transition-state theory on r2SCAN+rVV10 gives the reaction [C2H3O2]* + Hf(MeCp)2Me(OMe) → Me* + [C2H3O2]Hf(MeCp)2(OMe)* (Hf(MeCp)2Me(OMe) = methoxo(methyl)bis(methylcyclopentadienyl)hafnium) at a full inhibitor layer of acetic acid (bound by AcOH → C2H3O2* + ½ H2; 7.6 per nm²) on bare Ru(0001) (1.57 nm² cell, gas at 10 Pa) (remark: not checked against measurements; from a constrained structure, not a true saddle; with estimated vibrations) a log10 of the prefactor of the reaction from the adsorbed state in s⁻¹ (250 °C) of 10.5 and a log10 of the rate constant of the reaction from the adsorbed state in s⁻¹ (250 °C) of -29.9.

DD-r2SCAN predicts that Li on Ga's site in wurtzite GaN in P63mc (net spin 1 μB at charge -1 and 0 μB at charge -2) (remark: such values missed their lab check) has a vertical emission energy if radiative (electron capture at charge -1) of 1.40 eV, a vertical photoionization energy (electron release from charge -2) of 2.90 eV, a vertical emission energy if radiative (hole capture at charge -2) of 0.79 eV and a vertical photoionization energy (hole release from charge -1) of 2.29 eV.

r2SCAN+rVV10 gives Ta(NMe2)5 adsorbed on amorphous SiO2 with 4.1 Si-CH3 per nm² (molecular adsorbate, areal density 0.69 nm⁻²) (remark: one small patch, and a learned potential made the glass) a net Bader charge on the adsorbate of 0.02 e and a vacuum level shift on adsorption of 0.01 eV.

r2SCAN meta-GGA predicts that an isolated 1.09 nm thick (111) slab of Ru1 Si1 in #221 (13 atomic layers, Si-terminated on both sides, T = 300 K, transport along [101̄]) (remark: not checked against measurements) has a ballistic conductance per width of 7.58 G₀/nm, a ballistic conductance per cross-sectional area of 0.537 ×10¹⁵ S/m², a ratio to the bulk's ballistic conductance per area of 1.25 and a ratio to the bulk's conductivity (at the same constant relaxation time) of 0.959.

HSE06 (relaxed in HSE06) gives O-site Cl in amorphous Ga-Zn mixed oxide ([Ga]:[Zn] = 1:5) (O site whose first shell was Zn at 1.90, 1.95, 1.99 and 2.06 Å, electron chemical potential at the CBM, atomic chemical potentials set by ½Cl₂ and ½O₂) (remark: a learned potential made the glass; not checked against measurements; one site in one model) a formation energy (charge +1) of 1.77 eV.

r2SCAN+rVV10 on rev-vdW-DF2 geometries gives single Na atom on freestanding 1H-TaS₂ monolayer with one S vacancy in the top S layer (remark: not checked against measurements; noisy, as this method makes the sheet falsely magnetic) a barrier to pass through the sheet from where it lands (from above) of 4.71 eV and a barrier to pass through the sheet from where it lands (from below) of 4.88 eV.

DD-RSH-CAM gives a Ti dopant on a Ga site in monoclinic Ga₂O₃ (4i Wyckoff site, 6 O neighbours, mean distance 2.00 Å) (remark: this method missed its lab check on levels) a zero phonon line (hole capture at charge 0) of 4.26 eV, a relaxation energy (hole capture at charge 0) of 1.15 eV, a mean phonon energy (hole capture at charge 0) of 78 meV, a lower bound on the Huang Rhys factor (hole capture at charge 0) of 14.8, a classical barrier to nonradiative capture (hole capture at charge 0) of 2.10 eV and an emission peak if radiative (hole capture at charge 0) of 3.11 eV.

rev-vdW-DF2 gives NO(ads) on Cu(111) a zero-point energy change on adsorption of 0.04 eV, a net Bader charge on the adsorbate of -0.53 e, a work function change on adsorption (one adsorbate per 0.9 nm²) of 0.20 eV and a highest harmonic wavenumber of the adsorbate of 1459 cm-1.

r2SCAN meta-GGA predicts that an O atom (neighbours Zn at 1.91 Å (which has 4 O), Zn at 1.92 Å (3 O), Zn at 1.98 Å (4 O), Zn at 2.03 Å (4 O); 2.33 Å from the defect) with the most spin in its sphere at an O vacancy holding two H (charge +1; as two H on metals; the missing O was bonded to 1 In and 3 Zn; nearest metals In at 1.9 Å, Zn at 2.1 Å, Zn at 2.2 Å, Zn at 2.4 Å and In at 3.3 Å) in amorphous In-Zn-O with In:Zn = 1:3 (remark: a learned potential made the glass; the structure isn't a minimum in HSE06; this form is never the stable one in HSE06) has a net s spin on the atom (in its PAW sphere) of 0.005 electrons and a net p spin on the atom (in its PAW sphere) of 0.211 electrons.

HSE06 hybrid DFT gives a freestanding InSe monolayer with two adjacent Se vacancies in the same Se plane (remark: such values missed their lab check) a transition level above valence band (+2/+1) of 0.19 eV, a transition level below conduction band (+2/+1) of 2.08 eV, a transition level relative to the vacuum level (+2/+1) of -6.24 eV, a transition level above valence band (+1/0) of 0.52 eV, a transition level below conduction band (+1/0) of 1.75 eV and a transition level relative to the vacuum level (+1/0) of -5.92 eV.

rev-vdW-DF2 gives the reaction HCOOH* + O* → HCOO* + OH* on the Mo(321) surface (remark: this method missed its lab check) an activation barrier from the separately adsorbed reactants of 0.16 eV.

PBE0-D3(BJ)//ωB97X-D3(BJ) predicts that the gas-phase protolysis Rh(CH2CHCH2)3 + HI → Rh(CH2CHCH2)2I + CH3CHCH2 (remark: the same calculation in ωB97M-V missed its lab check on activation energies) has an activation enthalpy at 298 K (from separated reactants, singlet path) of 9.3 kJ/mol.